Computed values

According to WC, a 2D form of SnBiSbTe4 (biaxial in-plane strain ε = +3%) has an electron affinity (EA) of 4.80 eV.

At the rev-vdW-DF2 level, W3MoS2Se6 (space group P3m1) (uniaxial [1-100] strain of -3%) shows a total energy per atom referenced to zero strain of 11.30 meV/atom and a uniaxial stress (tension positive) of -6.073 GPa.

At the GFN1-xTB (tight binding) level, Ge3Si5 (space group Amm2) (under biaxial strain of -1% in the (100) plane) shows a V/N of 22.5 Å3/atom.

According to r²SCAN, TiNbN2 (space group P2/m) has a V/N of 10.1 Å3/atom.